Simulation summary

r2SCAN predicts that the (0001) surface of VCo3Ni3 (P63/m) (10.0 Å film) (remark: doubtful) has a magnetic moment of 0.72 Bohr magnetons per atom.
In the lab, GdRuSi (P4/nmm) shows a saturation moment per atom of 2.3 μB (CeFeSi type, 4 K, approximate, field-oriented free powder, magnetometry). r2SCAN+SOC gives tetragonal GdRuSi (P4/nmm) a magnetic moment of 2.55 Bohr magnetons per atom.
HSE06 predicts that a (001) slab of tetragonal IrCo (I4_1/amd) (3.7 Å thick film) (remark: doubtful) has a magnetic moment of 1.79 Bohr magnetons per atom.
PBEsol predicts that the (001) surface of ZnVO3 (Pnma) (7.5 Å film) has a magnetic moment of 0.20 Bohr magnetons per atom.